First-principles data

Crystal	System	Functional	Remark	+2/+1 CTL referenced to the VBM of amorphous InGa3Zn2O8 [eV]
O-site N near the a-Al2O3/a-InGa3Zn2O8 interface	layer: amorphous Al2O3, distance from interface 1: 1.8 Å, bonded atoms: 2 Al + 1 Ga	HISS	one site in one model; includes a wider rearrangement of the stack; the same calculation in HSE06 missed its lab check	2.51